Computed values

formula; space group; case; functional; remark; result
Sr-Sc-Pt-Zn compound SrScPt2Zn; I-4m2; (100)-oriented surface, 6.3 Å slab; r2SCAN meta-GGA; -; density of electronic states g(E) within roughly 0.2 eV on either side of the Fermi level 0.452 states/eV per atom
PtB; P-3m1; -; r2SCAN+SOC; -; density of electronic states g(E) within roughly 0.2 eV on either side of the Fermi level 0.086 states/eV per atom
Mo-Mn-Al compound MoMn2Al; -; (110) film, roughly 8 angstroms thick; r2SCAN meta-GGA; doubtful; "density of electronic states g(E) within roughly 0.2 eV on either side of the Fermi level 0.883 states/eV per atom; spin polarization near the Fermi level 16.22 %; maximum local spin moment 2.861 Bohr magnetons"
Cu4Zn4Al; I4/mmm; -; r2SCAN meta-GGA; -; density of electronic states g(E) within roughly 0.2 eV on either side of the Fermi level 0.217 states/eV per atom
ZrIrCuAl; F-43m; (110) surface, 8.9 Å film; MS1; -; density of electronic states g(E) within roughly 0.2 eV on either side of the Fermi level 0.574 states/eV per atom
RhPd3; I4/mmm; (100) surface, 3.9 Å film; DFT-LDA; doubtful: the average over energy may be far from the value at the Fermi level itself, and can even change the other way; density of electronic states g(E) within roughly 0.2 eV on either side of the Fermi level 2.217 states/eV per atom
Hf4C3N; P4/mmm; -; rev-vdW-DF2; -; density of electronic states g(E) within roughly 0.2 eV on either side of the Fermi level 0.173 states/eV per atom
Mg-Hf-Ni compound Mg3HfNi4; P4/mmm; (110)-oriented surface, 10.9 Å slab; HISS; -; density of electronic states g(E) within roughly 0.2 eV on either side of the Fermi level 0.423 states/eV per atom
TaPt5; -; (110) film, about 14 Å thick ({311} on the underlying cubic axes); r2SCAN meta-GGA; -; density of electronic states g(E) within roughly 0.2 eV on either side of the Fermi level 0.606 states/eV per atom
Zr-Ru compound Zr4Ru; I4/m; -; optB88-vdW; -; density of electronic states g(E) within roughly 0.2 eV on either side of the Fermi level 1.130 states/eV per atom
palladium gold antimonide Pd3AuSb8; R-3; (0001)-oriented surface, 7.5 Å slab; DFT (PBEsol); -; density of electronic states g(E) within roughly 0.2 eV on either side of the Fermi level 0.593 states/eV per atom
Hf2ZrCN2; Immm; (001)-oriented surface, 9.7 Å slab; r2SCAN meta-GGA; -; density of electronic states g(E) within roughly 0.2 eV on either side of the Fermi level 0.446 states/eV per atom
Sc-Ir-Co-Sn compound ScIrCoSn; F-43m; (110)-oriented surface, 8.9 Å slab; mTASK; -; "density of electronic states g(E) within roughly 0.2 eV on either side of the Fermi level 0.323 states/eV per atom; spin polarization near the Fermi level 4.73 %; maximum local spin moment 1.768 Bohr magnetons"
nickel hafnium arsenide NiHfAs2; Pnma; (001)-oriented surface, 13.0 Å slab; TASK; -; density of electronic states g(E) within roughly 0.2 eV on either side of the Fermi level 0.505 states/eV per atom
Cs2OsCl5Br; I4mm; (100)-oriented surface, 14.6 Å slab; DFT (PBEsol); -; "density of electronic states g(E) within roughly 0.2 eV on either side of the Fermi level 0.732 states/eV per atom; spin polarization near the Fermi level -99.98 %; maximum local spin moment 1.258 Bohr magnetons"
Ru-Co-Al compound RuCo4Al5; P4/mmm; -; r2SCAN+rVV10; -; density of electronic states g(E) within roughly 0.2 eV on either side of the Fermi level 0.300 states/eV per atom